First-principles data

WOI₃/W(110) by rev-vdW-DF2 (remark: some starts fell apart, so it may be short-lived) -> shortest adsorbate-surface W-W bond length 2.49 Å, closest I(ads)–W(surf) contact 2.79 Å, closest O(ads)–W(surf) contact 1.95 Å, longest tungsten-iodine bond length in the adsorbate 3.02 Å, length of the W–O bond in the adsorbed state 1.91 Å